First-principles data

With optB86b-vdW, we obtain for tetragonal Ti$_5$Co$_4$Al (space group #123) an electronic DOS in a window of about ±0.2 eV centered on the Fermi energy of 1.033 states/eV per atom, a spin polarisation near the Fermi level of 12.66 % and a largest atomic spin magnetic moment of 0.570 μB.
With PET-OMat-S (machine-learned potential), we obtain for orthorhombic TaPtSi (space group #62) a formation energy from the elements of -0.74 eV per atom.
With HSE06@PBE, we obtain for Zn6SSe2Te3 (space group Pm) (-3% biaxial strain in the (001) plane) a calculated minimum direct band gap of 1.801 eV.
With GGA-PBEsol, we obtain for SnHg2Zn3S6 (space group C2) an electronic DOS in a window of about ±0.4 eV centered on the Fermi energy of 0.140 states/eV per atom.
Calculations on rhombohedral Nb$_2$Cr$_3$Ru (space group #166) with GGA-PBEsol yield an electronic DOS in a window of about ±0.2 eV centered on the Fermi energy of 1.514 states/eV per atom.
Calculations on hexagonal krypton (space group #194) with LDA (VWN) (remark: doubtful: it includes the strain energy of another functional's geometry) yield a ΔE vs. FCC of 3.29 meV/atom.
With rev-vdW-DF2, we obtain for trigonal Al$_3$B$_3$N$_4$As$_2$ (space group #156) (biaxially strained by -1.5% in the (0001) plane) a volume of 11.0 Å3/atom.
With TM, we obtain for monoclinic PdAuAl$_2$ (space group #12) an electronic DOS in a window of about ±0.4 eV centered on the Fermi energy of 0.325 states/eV per atom and a ΔE (vs. P$\bar{3}$m1 phase) of -170.9 meV/atom.
Calculations on Ir7Zn (space group Fm-3m) with GGA-PBEsol (remark: doubtful) yield an electronic DOS in a window of about ±0.2 eV centered on the Fermi energy of 0.747 states/eV per atom.
Calculations on monoclinic C$_{14}$H$_8$Se$_2$ (space group #14) with r²SCAN+rVV10+SOC yield a calculated minimum direct band gap of 2.612 eV.
With r²SCAN+D4, we obtain for monoclinic C$_2$As$_2$F$_{12}$N$_2$Te$_4$ (space group #14) (at 2 gigapascals) a calculated E$_g$ of 1.61 eV.
With revTPSS, we obtain for hexagonal Hf$_6$RuTeSe (space group #174) an electronic DOS in a window of about ±0.2 eV centered on the Fermi energy of 0.585 states/eV per atom.
Calculations on orthorhombic TaW$_3$Cu$_2$ (space group #65) (ε = +3% along [010], all other strain components zero) with r²SCAN (remark: doubtful) yield an E(ε) − E(0) of 14.77 meV/atom.
Calculations on tetragonal BaSrCo$_2$O$_6$ (space group #123) (initial symmetry P4/mmm) with SevenNet-0 (machine-learned potential) yield a volume of 12.2 Å3/atom.
Calculations on orthorhombic FePt$_6$Pd (space group #25) with OFR2 yield an electronic DOS in a window of about ±0.2 eV centered on the Fermi energy of 1.236 states/eV per atom, a spin polarisation near the Fermi level of -12.08 % and a largest atomic spin magnetic moment of 3.267 μB.
Calculations on orthorhombic Mo$_2$IrCo$_5$ (space group #38) ([010], [100] shear strain component = +2.25%) with GGA-PBEsol yield a magnetic moment of 0.19 μ_B/atom.
Calculations on cubic ScCuZnAl (space group #216) with GGA-PBEsol yield a volume of 15.0 Å3/atom.
Calculations on tetragonal TiTaNiSi$_5$ (space group #123) with HSE12 (remark: without LO-TO splitting) yield a highest Γ-point phonon frequency of 384 1/cm.
Calculations on orthorhombic silver difluoride (space group #64) (biaxially strained by +0.5% in the (010) plane) with optB88-vdW yield an electronic DOS in a window of about ±0.2 eV centered on the Fermi energy of 0.573 states/eV per atom.
Calculations on Cd2SiGeO6 (space group R-3) (R-3 order with 0% unlike pairs) with GGA-PBEsol yield an energy difference ΔE with respect to the R3 ordered configuration of 11.17 meV/atom.
Calculations on trigonal Ti$_3$Pt$_2$NiSi$_3$ (space group #156) (+2% [11$\bar{2}$0] uniaxial strain) with r²SCAN yield a lattice parameter along the a axis of 4.079 Å, a c of 9.958 Å, a volumetric mass density of 7.730 g cm⁻³, an average nearest-neighbor distance of 2.454 Å, a minimum distance from Ni to its nearest neighbors of 2.374 Å and a d$_{max}$ from Ni to its first coordination shell of 2.503 Å.
Calculations on tetragonal LaFeSi (space group #129) (biaxially strained by -1.5% in the (100) plane) with r²SCAN+SOC yield an electronic DOS in a window of about ±0.2 eV centered on the Fermi energy of 0.903 states/eV per atom, an E(ε) − E(0) of 3.354 meV/atom and an average of the two in-plane principal stresses (tension taken as positive) of -1.881 GPa.
Calculations on orthorhombic ZrMoSi$_4$C$_6$ (space group #25) with mTASK yield a calculated E$_g$ of 0.00 eV.
With HSE, we obtain for RbRuF6 (space group R-3m) a volume of 17.1 Å3/atom.